{"formula": "amorphous Ga-Zn oxide (Ga:Zn = 5:1)", "case": "O atom (bonded to 2 Ga and 1 Zn at 1.85 to 2.08 Å), defect-free, quenched sample 2", "xc": "r²SCAN with semicore states", "remark": "such values missed their lab check; a learned potential made the glass", "C_Q (e²qQ/h) of ¹⁷O [MHz]": 5.59}
{"formula": "amorphous Si₃N₄ with surface densities of 4.3 NH₂ and 4.3 NH per nm²", "case": "reaction N-H* + Hf(NO3)4 → N-Hf(NO3)3* + HNO3 at a full inhibitor layer of acetylacetone (enol) (bound by Hacac + NH2* → C5H7O2* + NH3; 3.4 per nm²), 1.16 nm² supercell, gas pressure 10 Pa", "xc": "transition-state theory on r²SCAN+rVV10", "remark": "not checked against measurements; from a constrained structure, not a true saddle; its edge-sharing tetrahedra may be unusually reactive; one patch of a glass that a learned potential made; the final products' energy is unknown; the slab has a lower form; with estimated vibrations", "log10 of the site-normalised net rate (s⁻¹) at 150 °C, parallel reactions not considered": -47.7, "log10 of the site-normalised net rate (s⁻¹) at 250 °C, parallel reactions not considered": -37.3, "log10 of the site-normalised net rate (s⁻¹) at 350 °C, parallel reactions not considered": -31.9}
{"formula": "the aqueous cleavage of the Ge-O bond of GeCl(OH)2-OGeH3 (a cluster model of GeO2) by HF2⁻", "case": "3 further explicit waters, etchant at 1 mol/L, associative path", "xc": "PBE0-D3(BJ)/SMD//B3LYP-D4", "remark": "this method missed its lab check", "Gibbs free energy change from the separated reactants to the product complex at 25 °C [kJ/mol]": -2.2}
{"formula": "V2CAs", "sg": "P63/mmc", "case": "r2SCAN structure", "xc": "HSE06 + Boltzmann transport with a constant mean free path", "remark": "not checked against measurements", "Δρ_⊥/ρ_0 (orbital, averaged over three axes, Bλ = 100 T·nm) [%]": 0.65, "Δρ_⊥/ρ_0 (orbital, averaged over three axes, Bλ = 1000 T·nm) [%]": 24, "ordinary (orbital) longitudinal magnetoresistance averaged over three axes at a field–mean-free-path product of 100 T nm [%]": 0.29, "ordinary (orbital) longitudinal magnetoresistance averaged over three axes at a field–mean-free-path product of 1000 T nm [%]": 10}
{"formula": "(0001)-oriented wurtzite Al₀.₆₇Sc₀.₃₃N between shorted (111)-oriented aluminum electrodes", "case": "8 cation planes thick, ordered alloy with zigzag chains of the rarer cation, fcc Al strained to fit the film, abrupt single-domain model, with 1/3 H added for each outermost cation at its top interface, polarized toward the top interface", "xc": "RPBE on r²SCAN+rVV10 geometries", "remark": "not checked against measurements; an electrode reconstructed", "out-of-plane electric field in the film (negative when opposite to the polarization) [MV/cm]": 0.3}
{"formula": "gas-phase DEA reaction e⁻ + TaH → Ta + H⁻", "xc": "B2GP-PLYP-D3(BJ)//ωB97X-D3(BJ)", "remark": "not checked against measurements; a ground state's spin is unsure; an atom's spin-orbit lowering may be too small", "thermochemical onset at 0 K [eV]": 1.77}
{"formula": "an isolated pair of neutral Ca and Re atoms", "case": "lowest electronic state found, relative to the separate atoms", "xc": "scalar-relativistic CCSD(T)", "remark": "not checked against measurements; lacks spin-orbit coupling, which matters here", "interaction energy at a separation of 1 Å [eV]": 142.9, "interaction energy at a separation of 1.1 Å [eV]": 91.05, "interaction energy at a separation of 1.2 Å [eV]": 58.96, "interaction energy at a separation of 1.3 Å [eV]": 38.11, "interaction energy at a separation of 1.4 Å [eV]": 24.41, "interaction energy at a separation of 1.5 Å [eV]": 15.64}
{"formula": "gas-phase ligand-exchange reaction TiF₄ + AlI₃ → TiF₃I + AlFI₂", "xc": "PW6B95-D3(BJ)//ωB97X-D3(BJ)", "remark": "not checked against measurements", "heat of reaction ΔH at 298 K [kJ/mol]": 8.0}
{"formula": "gas-phase reaction CH3NC(CH3)NCH2 → CH3C(N)NCH2 + CH3", "xc": "RPBE//PBE0-D3(BJ)", "remark": "not checked against measurements", "ΔH_rxn at 298 K [kJ/mol]": 278.2}
{"formula": "rutile germanium oxide", "sg": "P4₂/mnm", "case": "migration of the Si_Ge–V_Ge pair, path: the lowest for long-range travel along one line, charge -4", "xc": "r2SCAN", "remark": "a rival form or path lies close; not checked against measurements", "migration volume ΔV_m = ∂E_m/∂P [Å³]": 6.3, "dE_m/dε for in-plane biaxial strain, (001) plane (ε > 0 in tension) [meV/%]": -171, "strain coefficient of the migration energy under uniaxial tension along [100] [meV/%]": -45}
{"formula": "gaseous ZnI⁻", "case": "singlet, anion of: zinc monoiodide", "xc": "ωB97X-D3(BJ)", "E_ZPE [eV]": 0.008, "harmonic wave number ν̃_harm [cm^-1]": 130}
{"formula": "Be", "sg": "P63/mmc", "case": "slip by 1/3[2-1-10] on (0001)", "xc": "r2SCAN", "remark": "not checked against measurements", "unstable stacking fault energy γ_usf with relaxation only normal to the slip plane [mJ/m²]": 1675, "fractional slip displacement at the energy maximum, relaxed only along the plane normal": 0.5, "peak restoring shear stress from the GSFE curve, normal-only relaxation [GPa]": 24.66}
{"formula": "gaseous Ir(PF3)3", "case": "name: tris(trifluorophosphine)iridium", "xc": "binary-encounter-Bethe (BEB) theory on Hartree-Fock orbitals with an ωB97M-V threshold", "remark": "not checked against measurements; Hartree-Fock's electronic state may differ from DFT's", "total electron ionization cross section at 10 eV [Å²]": 0.180, "total electron ionization cross section at 12 eV [Å²]": 0.658, "total electron ionization cross section at 15 eV [Å²]": 1.78, "total electron ionization cross section at 20 eV [Å²]": 3.86, "total electron ionization cross section at 30 eV [Å²]": 9.56, "total electron ionization cross section at 50 eV [Å²]": 16.0}
{"formula": "amorphous SiO2 of low density", "case": "one CO2 molecule, at one cell's bottleneck, in a ring of 9 Si and 9 O atoms, centred 2.81 Å from the nearest atom of the undisturbed glass, closest contact O to O 2.72 Å", "xc": "transition-state theory on r²SCAN+rVV10", "remark": "not checked against measurements; the glass is a bond-switching model; may hold only below about 10^4 Pa; uncertain by an order of magnitude or more; a real film may be far more permeable", "log10 P at 25 °C for that cell (dilute-gas permeability P in mol/(m·s·Pa))": -11.0}
{"formula": "gas-phase reaction AlEtCl2 → AlEtCl + Cl", "xc": "a collision-limit estimate on ωB97M(2)//PBE0-D3(BJ)", "remark": "not checked against measurements", "upper-bound log10 k(p→∞) at 200 °C, with k in s⁻¹": -37.4, "upper-bound log10 k(p→∞) at 300 °C, with k in s⁻¹": -27.8, "upper-bound log10 k(p→∞) at 400 °C, with k in s⁻¹": -21.1}
{"formula": "amorphous In-Ga-Zn oxide (In:Ga:Zn = 5:1:6)", "case": "Zn atom (with a share of the trapped electrons; neighbours O at 1.91, 2.00 and 2.04 Å; nearest metal In at 2.65 Å; 2.9 Å from the defect) at interstitial H (charge -1; as a hydroxyl; nearest metals Zn at 2.5 Å, In at 2.6 Å, In at 2.6 Å, Ga at 2.7 Å and Zn at 2.9 Å)", "xc": "r2SCAN", "remark": "not checked against measurements; a learned potential made the glass; it may ionize in a larger cell; metals trap two of the electrons, and in HSE06 such forms are almost never as stable as charge +1; without the cell's charged background, about 0.2 eV higher per unit of positive charge; with the core hole its sign may differ", "Zn 1s binding energy shift in the initial-state approximation, relative to the Zn mean in the pristine film [eV]": 0.14, "initial-state Zn 1s core-level binding energy shift relative to the same atom in the defect-free structure [eV]": 0.32}